WC predicts that a thin (0001)-oriented layer of MoRu2 (~13 Å thick) has a computed energy gap of 0.00 eV. HISS predicts that the rhombohedral InAlSe2(11-20) surface [R3m] (3.7 Å thick film) has a computed energy gap of 1.55 eV. HSEsol predicts that the trigonal Mg2In7(10-10) surface [P-31m] (10.3 Å thick film) has a computed energy gap of 0.00 eV. hybrid DFT (HSE06) gives the cubic Rh6Al2B(1 1 1) surface [Fm-3m] (9.0 Å thick film) a computed energy gap of 0.00 eV. DFT-LDA gives SrCaIn2Al2Te8 [P422] a computed energy gap of 0.56 eV. r2SCAN+D3(BJ) predicts that an ultrathin sheet of orthorhombic MoSTe [Pmmn] (2L) has a computed energy gap of 1.02 eV. PBEsol+DMFT predicts that Ir4Pt4CuNi5 [P-1] has a computed energy gap of 0.00 eV. HSEsol predicts that monoclinic Ca2MoO5 [C2] has a computed energy gap of 4.52 eV. r2SCAN+SOC gives the hexagonal Hf3PtAl3Ge2(10-10) surface [P-62m] (11.7 Å thick film) a computed energy gap of 0.00 eV. hybrid DFT (HSE06) predicts that the (010) surface of CaWO4 [P2/c] (17.3 Å film) has a computed energy gap of 5.23 eV. DFT (r2SCAN) gives tetragonal HfNiGe2 [P4/nmm] a computed energy gap of 0.00 eV. hybrid DFT (HSE06) gives monoclinic Au2MgGeS3Se [Cm] a computed energy gap of 1.44 eV.